HSE06@PBE predicts that ordered Mg0.75Zn0.25O in Pmmm has a calculated lowest direct bandgap of 5.419 eV.
HSE06 gives As1 Na2 O4 Tl1 in I-42m a calculated lowest direct bandgap of 4.516 eV and a hole effective mass (harmonic mean over directions) of 1.090 m_0.
HSE06 predicts that Ni2 O6 Sn1 Zr1 in R3 (spins alternating (0001) planes) has a calculated lowest direct bandgap of 4.747 eV and a largest on-site spin moment of 1.695 μ_B.
DD-RSH-CAM+SOC gives C2H4N2S2 in P2_1/c a calculated lowest direct bandgap of 4.523 eV.
r²SCAN+D3(BJ) predicts that α-SnO in P4/nmm (+2.4% shear strain between [001] and [110]) (remark: doubtful: the gap is so narrow that the bands may be crossed or inverted) has a calculated lowest direct bandgap of 2.246 eV. Experiment gives unstrained SnO (P4/nmm) a smallest direct gap of 2.27 eV.
M06-2X predicts that 3R-WS2 in R3m (+1.5% uniaxial strain along [1-100]) has a calculated lowest direct bandgap of 4.150 eV. In experiments on unstrained WS2 (3R, R3m), the smallest direct gap is 2.06 eV (77 K, A exciton transition energy, exciton binding not added).
r²SCAN+D3(BJ) gives Be2F3I in Cm (+0.5% uniaxial strain along [010]) a calculated lowest direct bandgap of 5.531 eV.
LDA gives I5 K1 Zn2 in C2 a calculated lowest direct bandgap of 2.659 eV.